Computed values

Nb4InAlC2 (P-6m2) by MS2 => electronic density of states near the Fermi level (within about 0.2 eV) 0.428 states/eV per atom
LaAu2ZnIn (P4/nmm, tetragonal) by mBEEF (remark: doubtful) => electronic density of states near the Fermi level (within about 0.2 eV) 0.597 states/eV per atom